DFT results

Ta₄N₅ [I4/m], migration of the F interstitial, path involves N kick-out, forming F_N by RPBE on rescaled r2SCAN geometries (remark: not checked against measurements; one hop wasn't confirmed by a DFT saddle, so a barrier may be higher) -> diffusion barrier along [001] without ZPE correction 2.53 eV, diffusion barrier along [001] with r2SCAN zero-point correction 2.51 eV